DFT results

r²SCAN with half a core hole predicts that an O atom (neighbours Ga at 1.88 Å (which has 5 O), Zn at 2.00 Å (5 O), In at 2.10 Å (5 O), In at 2.17 Å (5 O)) in amorphous InGaZnO4 (defect-free, quenched sample 1, 1 eV broadening, energy scale calibrated to ZnO's measured peak) (remark: not checked against measurements; a learned potential made the glass) has a peak cross-section of the O K-edge absorption (1st of 2 peaks) of 0.68 Mb and a peak cross-section of the O K-edge absorption (2nd of 2 peaks) of 1.32 Mb.